Q: What does PBEsol with a finer k-mesh on r²SCAN+rVV10 geometries give for a shorted capacitor of wurtzite Al0.67Sc0.33N (0001) between Zr-ended ZrB2(0001) electrodes (8 cation planes thick, ordered alloy with zigzag chains of the rarer cation, AlB2-type ZrB2 strained to fit the film, abrupt single-domain model) (remark: the same calculation in r2SCAN+rVV10 missed its lab check; carriers spilled into the film in r2SCAN+rVV10, so barriers and fields reflect a pinned band edge, not the interface; includes any change in the interface's bonding)?
A: The change in electron Schottky barrier height on polarization reversal (P away from minus toward the electrode) is -1.30 eV.

Task: estimate the r²SCAN+rVV10 result for a wurtzite-type AlN(0001) capacitor with N-terminated NbN(111) electrodes at zero bias (MFM stack with abrupt interfaces, single-domain FE of 8 cation layers, rock-salt-phase NbN strained to the FE lattice) (remark: this method missed its lab check; an electrode reconstructed; includes any change in the interface's bonding).
Answer: change in electron Schottky barrier height on polarization reversal (P away from minus toward the electrode) 1.01 eV, switching-induced shift of the electron injection barrier, extrapolated to a thick film (P away from minus toward the electrode) 1.05 eV and effective screening length of the metal–ferroelectric interface 0.034 Å

Task: estimate the PBEsol with a finer k-mesh on r²SCAN+rVV10 geometries result for a wurtzite-type Ga0.67Sc0.33N(0001) capacitor with Ta-terminated TaN(111) electrodes at zero bias (8 cation planes across the film, ordered cation sublattice with zigzag chains of the minority species, film's in-plane lattice imposed on NaCl-type TaN, no domain walls) (remark: the same calculation in r2SCAN+rVV10 missed its lab check; the electrode is strained by up to 6.5%; an interface reacted; includes any change in the interface's bonding).
Answer: change in electron Schottky barrier height on polarization reversal (P away from minus toward the electrode) 0.70 eV

Task: estimate the TASK on r²SCAN+rVV10 geometries result for (001)-oriented polar orthorhombic Hf0.5Zr0.5O2 (space group Pca2_1) between short-circuited titanium-terminated TiN(111) electrodes (8 cation planes thick, ordered alloy, at -1% biaxial strain, rock-salt TiN strained to fit the film, abrupt single-domain model, polarization counted from cubic fluorite) (remark: the same calculation in r2SCAN+rVV10 missed its lab check; includes any change in the interface's bonding).
Answer: change in electron Schottky barrier height on polarization reversal (P away from minus toward the electrode) 0.15 eV

Task: estimate the RPBE on r²SCAN+rVV10 geometries result for a shorted metal-ferroelectric-metal structure of Pca2_1 Hf0.5Zr0.5O2(001) with Mo(110) as top and bottom electrodes (8 cation planes thick, ordered alloy, bcc Mo strained to fit the film, abrupt single-domain model, polarization counted from cubic fluorite, with 1/2 O removed and 1/2 N added for each outermost cation at its top interface, at the top electrode) (remark: the same calculation in r2SCAN+rVV10 missed its lab check; includes any change in the interface's bonding).
Answer: change in electron Schottky barrier height on polarization reversal (P away from minus toward the electrode) 0.14 eV

Q: What does LDA on r²SCAN+rVV10 geometries give for a shorted metal-ferroelectric-metal structure of Pca2_1 Hf0.5Zr0.5O2(111) with Ru(0001) as top and bottom electrodes (6 cation planes thick, ordered alloy, hcp Ru strained to fit the film, abrupt single-domain model, polarization counted from cubic fluorite, with 1/2 O removed and 1/2 N added for each outermost cation at its top interface, at the top electrode) (remark: the same calculation in r2SCAN+rVV10 missed its lab check; includes any change in the interface's bonding)?
A: The change in electron Schottky barrier height on polarization reversal (P away from minus toward the electrode) is 0.04 eV.

Q: What does PBEsol on r²SCAN+rVV10 geometries give for the Pd(111)/wz-ZnO(0001)/Pd(111) heterostructure under short-circuit conditions (ferroelectric: 8 cation layers, single domain, electrodes: FCC Pd strained to the ferroelectric, interfaces: abrupt) (remark: the same calculation in r2SCAN+rVV10 missed its lab check; sensitive to spin; a band edge is near the Fermi level in r2SCAN+rVV10, so carriers may spill into the film; includes any change in the interface's bonding)?
A: The change in electron Schottky barrier height on polarization reversal (P away from minus toward the electrode) is -0.15 eV.

Q: What does RPBE on r²SCAN+rVV10 geometries give for (001)-oriented polar orthorhombic HfO2 (space group Pca2_1) between short-circuited oxygen-terminated RuO2(100) electrodes (8 cation planes thick, rutile RuO2 strained to fit the film, abrupt single-domain model, polarization counted from cubic fluorite) (remark: the same calculation in r2SCAN+rVV10 missed its lab check; an electrode reconstructed; sensitive to spin; includes any change in the interface's bonding)?
A: The change in electron Schottky barrier height on polarization reversal (P away from minus toward the electrode) is 1.57 eV.